DFT results

We ran hybrid DFT (HSE06) on an N vacancy with added 2 H near the interface of Si2N2O on Si(001) (0.2 Å into the Si from interface 1) (remark: one site in one model; the defect moves or rebonds away from this site; the passivant doesn't stay bonded at the defect; not checked against measurements) and found that its binding energy (positive if bound) relative to 2 separate atoms of interstitial H 4.5 Å into the amorphous Si2N2O (Fermi level at the VBM of Si) is -2.05 eV and its binding energy (positive if bound) relative to 2 separate atoms of interstitial H 4.5 Å into the amorphous Si2N2O (Fermi level at mid-gap of Si) is -0.92 eV.